HSE06 predicts that ordered CdS0.4Te0.6(100) [Imm2] (film thickness 6.6 Å) has an EA of 3.61 eV.
HSE06 predicts that HgSnSe(11-20) [P3m1] (film thickness 6.2 Å) has an IP of 5.08 eV.
BEEF-vdW gives a neutral Pt vacancy (V_{Pt}) in La2PtSi2 [C2/m] (supercell of 30 atoms) a DOS within ~0.4 eV of EF of 0.710 states/eV per atom.
r2SCAN predicts that Ta-site vanadium in TaAs [I41md] (substituted fraction x = 1/18) has a calculated energy separation between the highest filled and lowest empty states of 0.000 eV.